Calculated properties

We ran binary-encounter-Bethe (BEB) theory on G0W0 levels//ωB97X-D3(BJ) on gaseous Si2H6 (name: disilane) (remark: not checked against measurements) and found that its ionization rate constant Kiz for Maxwellian electrons at Te = 2 eV is 2.1e-16 m³/s, its ionization rate constant Kiz for Maxwellian electrons at Te = 3 eV is 2e-15 m³/s, its ionization rate constant Kiz for Maxwellian electrons at Te = 5 eV is 1.4e-14 m³/s and its ionization rate constant Kiz for Maxwellian electrons at Te = 10 eV is 7.4e-14 m³/s. We ran binary-encounter-Bethe (BEB) theory on G0W0 levels//ωB97X-D3(BJ) on gaseous CuCp(thf) (name: (cyclopentadienyl)(tetrahydrofuran)copper) (remark: not checked against measurements) and found that its ionization rate constant Kiz for Maxwellian electrons at Te = 2 eV is 1.4e-15 m³/s, its ionization rate constant Kiz for Maxwellian electrons at Te = 3 eV is 8.1e-15 m³/s, its ionization rate constant Kiz for Maxwellian electrons at Te = 5 eV is 4.3e-14 m³/s and its ionization rate constant Kiz for Maxwellian electrons at Te = 10 eV is 2e-13 m³/s. We ran binary-encounter-Bethe (BEB) theory on G0W0 levels//ωB97X-D3(BJ) on gaseous Ru(OH) (name: hydroxoruthenium) (remark: not checked against measurements) and found that its ionization rate constant Kiz for Maxwellian electrons at Te = 2 eV is 9.3e-16 m³/s, its ionization rate constant Kiz for Maxwellian electrons at Te = 3 eV is 5.1e-15 m³/s, its ionization rate constant Kiz for Maxwellian electrons at Te = 5 eV is 2.3e-14 m³/s and its ionization rate constant Kiz for Maxwellian electrons at Te = 10 eV is 9e-14 m³/s. When gaseous FeI2(CO)4 (name: tetracarbonyldiiodoiron) is calculated with binary-encounter-Bethe (BEB) theory on G0W0 levels//ωB97X-D3(BJ) (remark: not checked against measurements), the ionization rate constant Kiz for Maxwellian electrons at Te = 2 eV is 1.2e-15 m³/s, the ionization rate constant Kiz for Maxwellian electrons at Te = 3 eV is 7.8e-15 m³/s, the ionization rate constant Kiz for Maxwellian electrons at Te = 5 eV is 4.2e-14 m³/s and the ionization rate constant Kiz for Maxwellian electrons at Te = 10 eV is 1.9e-13 m³/s.